First-principles data

| Compound | Case | Functional | Remark | Fermi contact term of the C-13 hyperfine interaction on the highest-spin-density atom, charge state +1 [MHz] |
|---|---|---|---|---|
| interstitial C near the interface of SiO2 on 4H-SiC(11-20) | 6.4 Å into the 4H-SiC from interface 1, bonded to 1 C + 2 Si at charge +2, bonded to 1 C + 3 Si at charge -2 | HSE | one site in one model; this method missed its lab check | 23.2 |